Simulation summary

Task: estimate the HSE06 (relaxed in HSE06) result for interstitial O in amorphous InGaZnO4 (mean over sites) (remark: a learned potential made the glass; not checked against measurements, and a related check on crystals missed; the RPA puts such levels lower in energy).
Answer: trap depth Ec − Et (-2/0) 1.04 eV

Q: What does r²SCAN+rVV10 give for a loss peak (mostly the N-H stretch of weakly hydrogen-bonded NH bonded to two Si) in the infrared difference spectrum (after less before, reacting groups only, field normal to the surface, 20 cm-1 line width) of the step N-H* + SiMe2(NMe2)2 → N-SiMe2(NMe2)* + HNMe2 on β-Si3N4(0001) with 6.0 NH2/nm² and 6.0 NH/nm² (1.5 nm² cell) (remark: such values missed their lab check in r2SCAN+rVV10; the product may have lower forms)?
A: The harmonic frequency is 3395 cm^-1.

Task: estimate the r²SCAN+rVV10 result for wurtzite-type Al0.67Sc0.33N doped with calcium on 2.08% of the cation sites and oxygen on 2.08% of the anion sites (stress-free, one quasi-random Al31Sc16CaN47O cell) (remark: this method missed its lab check).
Answer: kt^2 24.0 %

Q: What does r²SCAN+rVV10 give for H2S adsorbate on 4H-SiC(000-1) with a complete C–H termination layer (coverage 1.02 per nm², intact)?
A: The deformation energy of the surface is 0.00 eV, the energy cost of distorting the adsorbate from its free geometry to its adsorbed geometry is 0.00 eV, the interaction energy of the deformed adsorbate and surface is -0.15 eV, the change in nonlocal dispersion energy on adsorption is -0.11 eV, the adsorption-induced change in zero-point energy is 0.03 eV and the highest normal-mode wavenumber of the adsorbate in the harmonic approximation is 2697 cm^-1.

Task: estimate the PBE0-D3(BJ) on r²SCAN+rVV10 geometries result for the reaction Ta-N + H2O → Ta-OH + H-N of one molecule with one Ta-N bond in amorphous phase of Ta3N5 (at one 1.93 Å bond picked for a low transition state and for a low product, with the attacked Ta bonded to 6 N, and the leaving N to 2 Ta at an angle of 145° to the bond) (remark: a learned potential made the glass; the attacked bond doesn't fully break).
Answer: calculated Eg (Γ point, TS) 3.09 eV and calculated zone-centre energy gap of the cell at the product geometry 3.05 eV

Q: What does B3LYP-D4/C-PCM give for the first transition state in the aqueous cleavage of the Si-N bond of SiH(NH2)2-NHSiH3 (a cluster model of hydrogen-rich nitride or polysilazane) by water (helped by H3PO4) (3 further explicit waters, etchant at 1 mol/L, associative path; at this point: Si-O forms)?
A: The internuclear distance of the scissile Si–N bond to the leaving group is 1.709 Å, the modulus of the imaginary frequency ωi is 102 cm^-1, the length of the forming Si–O bond is 2.409 Å and the angle between the incoming and leaving groups at the reaction center is 82 degrees.

Task: estimate the r²SCAN ΔSCF on r²SCAN+rVV10 geometries result for a Br atom (bonded to Si of the surface) of reacted TiBr4 (split into Br3Ti (on Si) and Br (on Si)) on unpassivated silicon (100) in the p(2×2) tilted-dimer structure (coverage 0.85 per nm²) (remark: not checked against measurements; other products may be lower).
Answer: Br 3d5/2 core-level shift with respect to Ti-bound Br in gaseous TiBr4 -2.08 eV, initial-state contribution to the Br 3d5/2 core-level shift relative to Br bonded to Ti in gas-phase TiBr4 -0.58 eV and final-state contribution to the Br 3d5/2 core-level shift relative to Br bonded to Ti in gas-phase TiBr4 -1.50 eV

Task: estimate the ωB97M-V//ωB97X-D3(BJ) result for the reaction Nb(SH)4(g) + e⁻ → Nb(SH)3⁺(g) + SH(g) + 2e⁻ (remark: not checked against measurements).
Answer: thermodynamic energy threshold E_thr at 0 K 10.85 eV

Task: estimate the optB88-vdW//rev-vdW-DF2 result for atomic Ti adsorbed on N/Ti-terminated TiN(100) (remark: the same calculation in rev-vdW-DF2 missed its lab check).
Answer: ΔEf (reference: Ti(s)) 2.06 eV

Q: What does r²SCAN with HSE06 band edges give for interstitial Cu in ceria (CeO2) in Fm-3m (in the growth that favours it most, with chemical potentials relative to the elements of 0 eV for Cu) (remark: a lower state may be missing; not checked against measurements)?
A: The energy of formation for net charge +3 with the electron chemical potential at the VBM is -2.29 eV, the energy of formation for net charge +2 with the electron chemical potential at the VBM is -1.46 eV, the energy of formation for net charge +1 with the electron chemical potential at the VBM is -0.06 eV and the formation energy with the Fermi level at midgap is 1.76 eV.

Q: What does ωB97X-D3(BJ) give for gas-phase ligand exchange between WO2Cl2 and BH3 to form WH(O)2Cl and BH2Cl?
A: The W–H internuclear separation for the new bond in the first-listed product is 1.72 Å, the Mayer bond order of the new W-H bond in the first product is 0.97 and the Hirshfeld stockholder charge on the first product's tungsten atom is 0.77 e.

Task: estimate the r2SCAN result for SiGe (F-43m) with Bi replacing 3.12% of the Ge atoms (7.3×10²⁰ cm⁻³) (ordered alloy, periodic array of neutral dopants, at the undoped r2SCAN lattice, no spin-orbit coupling) (remark: the same calculation in HSE06 missed its lab check).
Answer: optical effective mass for the same electron doping modeled by a rigid Fermi-level shift in the undoped host 0.370 m_e and bare plasma frequency ωp of the pristine host under rigid-band n-type doping to the same carrier density 1.65 eV

Q: What does ωB97M-V//ωB97X-D3(BJ) give for gaseous GeH2(thf) (name: dihydrido(tetrahydrofuran)germanium)?
A: The Ge 4p contribution to the orbital occupied by the extra electron in the fragmented anion is 98 % and the spatial extent (rms radius) of the excess-electron orbital in the fragmented anion is 2.0 Å.

Q: What does r2SCAN give for hexagonal ZnO (P63mc) with S substituting for 2.78% of the O atoms (1.2×10²¹ cm⁻³) (periodic array of neutral dopants, at the undoped r2SCAN lattice, no spin-orbit coupling) (remark: not checked against measurements)?
A: The electron–dopant scattering potential (rms matrix element × cell volume) for states 0.60 Å⁻¹ apart and 1.05 eV from the band edge is 36 eV Å³.

Task: estimate the HSE06 result for CaNiIn2 in Cmcm (r2SCAN structure, axes a < c < b).
Answer: areal ballistic conductance for transport normal to the (001) plane 0.585 ×10¹⁵ S/m², areal ballistic conductance for transport normal to the (100) plane 0.510 ×10¹⁵ S/m², areal ballistic conductance for transport normal to the (010) plane 0.386 ×10¹⁵ S/m², areal ballistic conductance for transport normal to the (110) plane 0.503 ×10¹⁵ S/m², areal ballistic conductance for transport normal to the (101) plane 0.529 ×10¹⁵ S/m² and areal ballistic conductance for transport normal to the (011) plane 0.547 ×10¹⁵ S/m²

Task: estimate the r²SCAN with a full core hole result for an O atom (neighbours Ga at 1.87 Å (which has 3 O), Ga at 1.87 Å (4 O), Ga at 1.94 Å (5 O); 2.42 Å from the defect) at an O vacancy (charge 0; the missing O was bonded to 3 Ga; nearest metals Ga at 1.3 Å, Ga at 1.7 Å, Ga at 3.0 Å, Ga at 3.2 Å and Ga at 3.3 Å) in Ga2O3 (amorphous) (remark: such values missed their lab check; a learned potential made the glass; includes a lasting rearrangement of the glass).
Answer: E_onset(with defect) − E_onset(without defect) for the same atom's O K-edge absorption -0.05 eV and ΔE_centroid (O K-edge XAS, relative to the same atom without the defect) -0.25 eV